With r²SCAN+rVV10, we obtain for the band of the Si-H stretch of SiH3 bonded to Si (one mode per cell) at the reacting site after the step SiH4(g) → SiH3* + H* (at the two atoms of one dimer (bare Si and bare Si)) on clean Si0.5Ge0.5(001)-2×1 (2.5 nm² supercell) (remark: the product may have lower forms) a band position (harmonic approximation) of 2206 cm⁻¹, a Morse estimate of the anharmonic vibrational wave number of 2129 cm⁻¹ and a harmonic wavenumber ν̃ of the deuterated analogue (D instead of H) of 1593 cm⁻¹. Calculations on the band of the bend of SiH bonded to three Si (4 modes per cell) at the reacting site after the step Cl* + H* → HCl(g) (with one atom from each of two neighbouring top atoms that aren't dimerised (SiH-Cl and SiH-H); each site atom also has an outer H) on otherwise H-terminated Si(001)-2×1 (2.4 nm² supercell) with PBEsol (remark: the product may have lower forms) yield an intensity-weighted harmonic frequency ΣI_iω_i/ΣI_i of 591 cm⁻¹. Calculations on In on Hf's site next to N on O's site in monoclinic HfO2 (P21/c) (charge +3, at a 3-fold site of O, C1 symmetry, local vibrational mode: the 2nd highest of 2, an asymmetric O-N-O stretch) with RPBE at r²SCAN's lattice (remark: its lab check passed, but had no case like this) yield a harmonic wavenumber ν̃ of 890 cm⁻¹. With r²SCAN+rVV10, we obtain for the band of the twist of CH2 bonded to C and N (3 modes per cell) at the reacting site after the step N-H* + Hf(NEtMe)4 → N-Hf(NEtMe)3* + HNEtMe on α-cristobalite SiO2(101) at a coverage of 4.9 NH2 nm⁻² (1.6 nm² supercell) (remark: such values missed their lab check in r2SCAN+rVV10; one of several forms of this termination; the product may have lower forms) an intensity-weighted harmonic frequency ΣI_iω_i/ΣI_i of 1324 cm⁻¹. Calculations on the band of the bend of OH bonded to three La (mixed with the bend of OH bonded to two La; the 4th highest in wavenumber of 6 such; 5 modes per cell) on hydroxylated (0001) face of La2O3 in the hexagonal phase with an areal density of 10.0 OH per nm² (1.2 nm² supercell) with rev-vdW-DF2 (remark: such values missed their lab check in r2SCAN+rVV10; one of several forms of this termination) yield an intensity-weighted harmonic frequency ΣI_iω_i/ΣI_i of 619 cm⁻¹. With PBEsol at r²SCAN's lattice, we obtain for a vacancy of O next to interstitial H in alpha-Al2O3 (R-3c) (charge -1, C1 symmetry, local vibrational mode: the 2nd highest of 3, a bend or wag of H across its bonds to Al and Al) a harmonic wavenumber ν̃ of 1207 cm⁻¹. With r²SCAN+rVV10, we obtain for the band of the symmetric Hf-N stretch of N bonded to two C and Hf (mixed with the rock of CH3 bonded to N; one mode per cell) at the reacting site after the step Ge-H* + Hf(NMe2)4 → Ge-Hf(NMe2)3* + HNMe2 on hydrogen-terminated germanium (100)-(2×1) with one hydrogen atom at each end of every dimer (1.3 nm² supercell) (remark: the product may have lower forms) a band position (harmonic approximation) of 541 cm⁻¹ and a harmonic wavenumber ν̃ of the deuterated analogue (D instead of H) of 480 cm⁻¹. With PBEsol, we obtain for the band of the twist of CH2 bonded to C and three Ru (mixed with the wag of CH2 bonded to C and three Ru; one mode per cell) at the reacting site before the step Et* + H* → C2H6 (earlier: C2H6 dissociates at a bond to H) on Ru(0001) with no preadsorbed species (1.0 nm² supercell) (remark: such values missed their lab check in r2SCAN+rVV10) a band position (harmonic approximation) of 1420 cm⁻¹. Calculations on the band of the scissor of NH2 bonded to Hf and Si (mixed with the scissor of NH2 bonded to Hf; 4 modes per cell) at the reacting site after the step N-HfCl3* + NH3 → N-HfCl2(NH2)* + HCl (earlier: HfCl4 binds at N-H and loses Cl as HCl) on β-Si3N4(0001) with 6.0 NH2/nm² and 6.0 NH/nm² (1.5 nm² supercell) with r²SCAN+rVV10 (remark: such values missed their lab check in r2SCAN+rVV10; the product may have lower forms) yield an intensity-weighted harmonic frequency ΣI_iω_i/ΣI_i of 1555 cm⁻¹ and a harmonic wavenumber ν̃ of the deuterated analogue (D instead of H) of 1150 cm⁻¹. With rev-vdW-DF2, we obtain for the band of the symmetric Cu-N stretch of NH bonded to C and two Cu (one mode per cell) at the reacting site after the step aniline → NHPh* + H* (aniline dissociates at a bond to H) on Cu(111) with no preadsorbed species (0.9 nm² supercell) (remark: such values missed their lab check in r2SCAN+rVV10; the product may have lower forms) a band position (harmonic approximation) of 345 cm⁻¹. With r²SCAN, we obtain for C on O's site next to interstitial H in bixbyite In2O3 (Ia-3) (charge +1, C1 symmetry, local vibrational mode: the 5th highest of 6, mainly a stretch of In-C) (remark: its lab check passed, but had no case like this) a harmonic wavenumber ν̃ of 696 cm⁻¹ and a harmonic frequency with ¹³C substituted for ¹²C at the defect C atom of 671 cm⁻¹. With r²SCAN, we obtain for the N–P complex (N_O–P_Si) in HfSiO4 (#141) (charge -2, Cs symmetry, local vibrational mode: the highest of 3, mainly a stretch of P-N) (remark: its lab check passed, but had no case like this; may lie within the host's longitudinal optical band) a harmonic wavenumber ν̃ of 1174 cm⁻¹ and a harmonic LVM frequency (defect nitrogen as ¹⁵N instead of ¹⁴N) of 1153 cm⁻¹. Calculations on P on O's site in InGaZnO4 (P2/m) (Ga and Zn ordered in rows, charge +1, C1 but nearly Cs symmetry, local vibrational mode: the only one, mainly a stretch of O-P) with r²SCAN (remark: its lab check passed, but had no case like this; the structure may be metastable in r2SCAN; may lie within the host's longitudinal optical band) yield a harmonic wavenumber ν̃ of 729 cm⁻¹ and a ¹⁸O-labelled mode wavenumber in the harmonic approximation (label replacing one ¹⁶O at 1.70 Å from the P of the defect) of 717 cm⁻¹. With RPBE at r²SCAN's lattice, we obtain for the O–H complex (O_N–H_i) in AlN (charge 0, Cs symmetry, local vibrational mode: the highest of 3) a harmonic wavenumber ν̃ of 1891 cm⁻¹. With HSE06 at r²SCAN's lattice, we obtain for the C–H complex (C_O–H_i) in HfZrO4 (#7) (polar orthorhombic phase, Hf and Zr in alternate (001) planes, charge -3, at a 4-fold site of O, C1 symmetry, local vibrational mode: the 2nd highest of 4) (remark: the structure may be metastable in r2SCAN) a harmonic wavenumber ν̃ of 1299 cm⁻¹. With r²SCAN, we obtain for As on Si's site next to interstitial H in 4H-SiC (P63mc) (4H polytype, charge 0, Cs symmetry, local vibrational mode: the 2nd highest of 3) a harmonic wavenumber ν̃ of 1462 cm⁻¹ and a harmonic wavenumber with deuterium substituted for the hydrogen atom of the defect of 1076 cm⁻¹. With ωB97X-D3(BJ), we obtain for gaseous CuF2 (name: copper difluoride) a harmonic vibrational frequency of mode 1 of 4 (ascending order) of 190 cm⁻¹, a harmonic vibrational frequency of mode 2 of 4 (ascending order) of 191 cm⁻¹, a harmonic vibrational frequency of mode 3 of 4 (ascending order) of 615 cm⁻¹ and a harmonic vibrational frequency of mode 4 of 4 (ascending order) of 741 cm⁻¹. With ωB97X-D3(BJ), we obtain for gaseous NiO2⁻ (quartet, anion of: nickel dioxide) (remark: a ground state's spin is unsure) a harmonic vibrational frequency of mode 1 of 4 (ascending order) of 172 cm⁻¹, a harmonic vibrational frequency of mode 2 of 4 (ascending order) of 172 cm⁻¹, a harmonic vibrational frequency of mode 3 of 4 (ascending order) of 805 cm⁻¹ and a harmonic vibrational frequency of mode 4 of 4 (ascending order) of 882 cm⁻¹. With ωB97X-D3(BJ), we obtain for gaseous AlFCl2⁻ (doublet, anion of: dichlorofluoroaluminium) a harmonic vibrational frequency of mode 1 of 6 (ascending order) of 130 cm⁻¹, a harmonic vibrational frequency of mode 2 of 6 (ascending order) of 174 cm⁻¹, a harmonic vibrational frequency of mode 3 of 6 (ascending order) of 232 cm⁻¹, a harmonic vibrational frequency of mode 4 of 6 (ascending order) of 400 cm⁻¹, a harmonic vibrational frequency of mode 5 of 6 (ascending order) of 447 cm⁻¹ and a harmonic vibrational frequency of mode 6 of 6 (ascending order) of 728 cm⁻¹. With r²SCAN, we obtain for Ge on Ga's site next to Li on Ga's site in wurtzite GaN (P63mc) (charge -1, Cs symmetry, local vibrational mode: the 5th highest of 8, mainly a stretch of N-Li, in a phonon gap) (remark: its lab check passed, but had no case like this) a harmonic wavenumber ν̃ of 476 cm⁻¹, a vibrational frequency in the harmonic approximation with lithium-6 rather than lithium-7 in the defect centre of 487 cm⁻¹ and a harmonic LVM frequency for ¹⁵N instead of ¹⁴N at one nitrogen located 2.08 Å from the defect lithium of 469 cm⁻¹. Calculations on the Al–H complex (Al_Ti–H_i) in anatase (TiO2) (charge 0, C1 symmetry, local vibrational mode: the highest of 2, mainly a stretch of O-H) with HSE06 at r²SCAN's lattice yield a harmonic wavenumber ν̃ of 3643 cm⁻¹. Calculations on the H interstitial (H_i) in MgO (charge +1, C3v symmetry, local vibrational mode: the 2nd highest of 2, a bend or wag of H across its bond to O, 2-fold degenerate) with RPBE at r²SCAN's lattice yield a harmonic wavenumber ν̃ of 1133 cm⁻¹.